Calculations on monoclinic CoGeNiSi (space group P2_1/m, monoclinic) with GGA-PBEsol yield a D(E) averaged from about 0.2 eV below to about 0.2 eV above EF of 0.359 states/eV per atom.
Calculations on monoclinic PdPt3Si4 (space group Pm, monoclinic) (-1% uniaxial strain along [100]) with GGA-PBE yield a D(E) averaged from about 0.2 eV below to about 0.2 eV above EF of 0.242 states/eV per atom, a strain energy per atom of 0.945 meV per atom and a uniaxial stress (tension positive) of -1.967 GPa.